Simulation summary

| formula | space group | system | method | volume per atom [A^3/atom] |
|---|---|---|---|---|
| orthorhombic praseodymium gallate | - | - | r2SCAN+rVV10 | 11.6 |
| 1T-vanadium diselenide | - | - | r2SCAN+rVV10 | 20.6 |
| InNbO<sub>3</sub> | R-3 | - | r2SCAN+rVV10 | 16.8 |
| Au<sub>7</sub>Ba<sub>4</sub>F<sub>32</sub>Y | P1 | spin-paired calculation | r²SCAN | 16.6 |